Simulation summary

CaPt5 (P6/mmm) was studied in r2SCAN meta-GGA, where its formation energy equals -0.59 eV per atom.
HfPd2Si2 (I4/mmm) was studied in DFT (PBEsol), where its density of states within about 0.2 eV of the Fermi level equals 0.491 states/eV per atom.